Calculated properties

Crystal; Case; Functional; Remark; Result
non-crystalline TiSi2O6; one H2 molecule, transition-state structure in a ring of 3 Ti, 4 Si and 7 O atoms at the bottleneck of a single cell, with a closest contact of 2.15 Å (H–O), centered 2.05 Å from the nearest atom in the unperturbed amorphous network; r2SCAN+rVV10; a learned potential made the glass; "overall charge on the molecule by Bader partitioning 0.00 e; bond distance within the molecule 0.741 Å; largest single-atom displacement of the glass network 0.34 Å; E_strain (glass) 0.14 eV"
amorphous InGaZnO4 (a-InGaZnO4); "Ga atom (bonded to 4 O; to 5 O without the defect; 3.53 Å from the defect) at an O vacancy holding two H (charge +2; as one H on metal and a hydroxyl; the missing O was bonded to 3 In and 1 Zn; nearest metals Zn at 1.7 Å, In at 2.2 Å, In at 2.3 Å, In at 2.5 Å and Zn at 3.0 Å)"; LAK on r2SCAN geometries; "such values missed their lab check; a learned potential made the glass; the sign means little, as η is near 1"; C_Q (e²qQ/h) of ⁷¹Ga -8.7 MHz
gas-phase reaction Bi(nPr)3 → Bi(nPr)2 + nPr; -; a collision-limit estimate on ωB97M-V//PBE0-D3(BJ); not checked against measurements; "upper-bound log10 k(p→∞) at 200 °C, with k in s⁻¹ -1.5; upper-bound log10 k(p→∞) at 300 °C, with k in s⁻¹ 2.4; upper-bound log10 k(p→∞) at 400 °C, with k in s⁻¹ 5.1"
aqueous-phase ligand exchange between [WO2(C3H3O4)(OH)(H2O)] and C3H4O4 yielding [WO2(C3H3O4)2(H2O)] + H2O; ligand, in any protonation state: malonate; ωB97M-V/SMD//B3LYP-D4 with 12 explicit outer waters; "not checked against measurements, and ωB97M-V/SMD's mean absolute error on binding constants is 1.8 log units; a species often fell apart among outer waters"; "log K value for the reaction at 25 °C -0.5; ΔG°_rxn(25 °C) 2.9 kJ/mol"
Ga-doped layered hexagonal Al0.67Sc0.33N (16.7% of cation sites, layers held flat); epitaxial constraint: wurtzite-phase (0001), biaxial strain +2%, single quasirandom configuration, Al24Sc16Ga8N48; r2SCAN+rVV10; not checked against measurements; "unit-cell edge length a 3.335 Å; unit-cell edge c 4.473 Å"
Ru(CO)4⁻ formation through loss of neutral NH3 in DEA to gaseous Ru(CO)4(NH3); -; PBE0-D3(BJ)//ωB97X-D3(BJ); not checked against measurements; thermochemical threshold at 0 K -1.02 eV
zinc blende Si0.5Ge0.5; complex of a H interstitial defect and a C substitutional on Si, an ordered alloy, charge 0, spin 1/2, about C3v symmetry, nucleus: Ge with 4 Si at 2.40 to 2.41 Å, 3.92 Å from the atom with the most spin, mean of 6 alike; PBEsol on HSE06 geometries; the isotropic part lacks core polarization; "⁷³Ge isotropic HF parameter a -3.00 MHz; ⁷³Ge dipolar hyperfine constant T (A∥ = a_iso + 2T) -0.18 MHz"
single Rh atom on freestanding 1T-SnS2 monolayer with one S vacancy in the top S layer; -; rev-vdW-DF2 on r2SCAN+rVV10 geometries; the same calculation in r2SCAN+rVV10 missed its lab check; "adsorption energy at the most stable site, relative to the isolated atom (positive = bound) 6.29 eV; relative energy of the permeation transition state (reference: isolated atom) -3.93 eV; most favourable site energy, adatom on the perfect sheet taken as zero -1.16 eV; relative energy of the pass-through transition state (zero: adatom on pristine sheet) 1.20 eV"
hexagonal wurtzite Al0.75Sc0.25N(0001) slab between the Ta-terminated (111) surfaces of two TaC electrodes shorted together; 8-cation-layer film, minority cations ordered in zigzag chains, NaCl-type TaC electrodes strained to the film's lattice, monodomain, sharp interfaces; PBEsol on r2SCAN+rVV10 geometries; "the same calculation in r2SCAN+rVV10 missed its lab check; includes any change in the interface's bonding"; electron barrier change ΔΦ_n upon polarization switching (away from the electrode minus toward it) 0.83 eV
CH2C(O)CHC(CH2)O adsorbed on Ru(0001) precovered with 3.9 CO per nm²; 1.02 nm² cell; r2SCAN+rVV10//rev-vdW-DF2; the same calculation in rev-vdW-DF2 missed its lab check on clean surfaces; "energy of formation from CH4(g), H2O(g) and H2(g) 4.24 eV; shift in adsorption energy vs. the clean surface (positive if weaker) 0.23 eV"
polar o-HfO2 with 18.8% of the cations replaced by Sn; fully relaxed, one Hf26Sn6O64 SQS, uniform shift-across (SA) switching path through Pbcm, O passing through the cation planes; DFT-LDA; "the same calculation in r2SCAN+rVV10 missed its lab check; real films switch at far lower fields"; "intrinsic coercive field from the maximum slope of the switching path, forward 17.1 MV/cm; intrinsic E_c from the steepest slope of the path (backward) 17.3 MV/cm"
decomposition of chemisorbed or physisorbed SiHI2 to surface-bound SiHI and I on Co/Si-terminated CoSi(100); -; optB88-vdW//rev-vdW-DF2; the same calculation in rev-vdW-DF2 missed its lab check; forward barrier E_a,fwd, referenced to the adsorbed reactant 0.05 eV